DFT results

- thortveitite-type In2Ge2O7, -2.4% uniaxial strain along [001]: PBE+D3 electron effective mass m* 0.24 m_e
- orthorhombic In3Ga2P3As2 (Imm2): GFN1-xTB (tight binding) lowest optical-branch frequency at the BZ center (negative for an imaginary mode) 35.30 cm⁻¹
- orthorhombic NbTaP2 (Imm2), +1% uniaxial strain along [100], other dimensions held: DFT-PBE (remark: doubtful: the k-mesh, or the interpolation on it, may be too coarse) lowest optical-branch frequency at the BZ center (negative for an imaginary mode) 154.7 cm⁻¹
- rhombohedral Zr2Ba2Ge3O12 (R-3): PET-OMat-S (machine-learned potential) atomic volume 12.8 Å³ per atom
- rhombohedral GaScN2 (R-3m): DFT-PBEsol ε_s 46.2
- rhombohedral GeSi5N8 (R-3m): DFT-PBEsol lowest optical-branch frequency at the BZ center (negative for an imaginary mode) 219.6 cm⁻¹, orientationally averaged electronic relative permittivity ε_r,∞ 5.551, isotropically averaged refractive index n(λ → ∞) 2.356, birefringence n_∥ − n_⊥ relative to the optic axis 0.025
- monoclinic NiPtGeSi (Pm), at 7.5 GPa: PW91 DOS within ~0.2 eV of E_F 0.250 states/eV per atom
- cubic Ba2SbTaO6 (Fm-3m): MACE-MPA-0 (machine-learned potential) (remark: without LO-TO splitting) highest Γ-point phonon frequency 745 cm⁻¹
- Si3Ge5 (P-43m): Tersoff (force field) lowest optical-branch frequency at the BZ center (negative for an imaginary mode) 168.9 cm⁻¹
- AgCuPdSb (F-43m): DFT-PBEsol DOS within ~0.2 eV of E_F 0.282 states/eV per atom, average band velocity magnitude at E_F 8.449 10⁵ m/s
- C40 WSi2: SevenNet-0 (machine-learned potential) elastic stiffness constant C44 45.38 GPa, Poisson's ratio ν_H in the Hill approximation 0.411, aggregate compressional wave velocity V_P 5.292 km/s, v_t (polycrystal) 2.059 km/s, Debye temperature from elastic wave velocities 290.7 K; vs experimental value: WSi2 (I4/mmm): Poisson's ratio 0.14, Debye temperature 715 K
- Ti2TaW3Al10 (P4mm): PET-MAD-S 1.6 (machine-learned potential) (remark: without LO-TO splitting) highest Γ-point phonon frequency 375 cm⁻¹
- tetragonal Ge3In2O6 (I4/mmm): DFT-r2SCAN electron effective mass m* 0.72 m_e
- orthorhombic WNbCN (Pmm2): DFT-PBE formation enthalpy -0.62 eV/atom
- hexagonal MoTaS4 (P-6m2), +2% biaxial strain in the (0001) plane: PBE+D3(BJ) DOS within ~0.2 eV of E_F 0.401 states/eV per atom, E_strained − E_unstrained 11.27 meV per atom, mean biaxial stress (tension positive) 5.034 GPa
- ScZr3Si4 (Imm2), +2% biaxial strain in the (001) plane: DFT-PBE longest Sc–X distance (X = first-shell neighbor) 2.946 Å, ε_zz (z normal to the (001) plane) -0.857 %
- cubic SrF2: DFT-PBEsol computed bandgap energy 6.57 eV
- monoclinic VTa2MoO8 (Cm): DFT-PBE atomic volume 13.2 Å³ per atom
- L12 In3Sc, -3.6% uniaxial strain along [111], other dimensions held: DFT-PBE DOS within ~0.2 eV of E_F 0.481 states/eV per atom
- tetragonal TiO2 (P4_2/nmc): HSE03 computed bandgap energy 3.77 eV; vs experimental value: TiO2 (phase not stated): band gap 3.03 eV (300 K)
- cubic perovskite CaCsBr3 (Pm-3m): DFT-r2SCAN temperature of fusion (T_fus) 935.4 K; vs experimental value: melting point 821 °C (congruent, differential thermal analysis)
- YSc2In3N6 (C2/m), +0.5% biaxial strain in the (010) plane: PW91 (remark: doubtful) electron effective mass m* 0.21 m_e
- orthorhombic SnIn4SiO10 (Amm2): DFT-PBEsol lowest optical-branch frequency at the BZ center (negative for an imaginary mode) -263.9 cm⁻¹
- rhombohedral Al2LuLaO6 (R32): optB88-vdW atomic volume 10.8 Å³ per atom